Simulation summary

* Hf2Si (space group P63/mmc): r²SCAN (remark: metallic, and in good metals electrons carry most of the heat) electronic contribution to the thermal conductivity at room temperature (Wiedemann–Franz law) 22 W m⁻¹ K⁻¹, Pugh's ratio B/G 1.93, longitudinal speed of sound 4.48 km s⁻¹, S-wave velocity V_S 2.48 km s⁻¹, Debye-averaged speed of sound 2.76 km s⁻¹, T_D 313 K, minimum lattice thermal conductivity 0.76 W m⁻¹ K⁻¹
* Zn₃ScY₂ (space group P4/mmm, tetragonal): r²SCAN (remark: metallic, and in good metals electrons carry most of the heat) electronic contribution to the thermal conductivity at room temperature (Wiedemann–Franz law) 17 W m⁻¹ K⁻¹, Pugh's ratio B/G 1.73, longitudinal speed of sound 4.78 km s⁻¹, S-wave velocity V_S 2.73 km s⁻¹, Debye-averaged speed of sound 3.03 km s⁻¹, T_D 326 K, minimum lattice thermal conductivity 0.74 W m⁻¹ K⁻¹